DFT results

With r2SCAN+rVV10, we obtain for a single Mo adatom on one layer of pseudomorphic Pd on W(110) (remark: this method missed its lab check on metal adatoms; functionals disagree on its spin; the added element's arrangement is assumed) a ΔE_ads from the free atom (negative = exothermic) of -2.631 eV.
Calculations on an isolated Cu adatom on 1 ML pseudomorphic Ru/Cu(111) with r2SCAN+rVV10 (remark: this method missed its lab check on metal adatoms; the adatom is metastable, as it's lower once it enters or rearranges the surface; the adatom is partly embedded, or the surface buckles under it; the slab's magnetism may be an artefact; the added element's arrangement is assumed) yield a ΔE_ads from the free atom (negative = exothermic) of -4.713 eV.
With r2SCAN+rVV10, we obtain for a single W adatom on Ru(0001) with a quarter monolayer of C (remark: this method missed its lab check on metal adatoms; the adatom is metastable, as it's lower once it enters or rearranges the surface; the added element's arrangement is assumed) a ΔE_ads from the free atom (negative = exothermic) of -6.899 eV.
With r2SCAN+rVV10, we obtain for a lone Co adatom on the Si-alloyed Mo(110) surface, with Si in 25% of top-layer sites (remark: this method missed its lab check on metal adatoms; functionals disagree on its spin; the added element's arrangement is assumed) a ΔE_ads from the free atom (negative = exothermic) of -4.111 eV.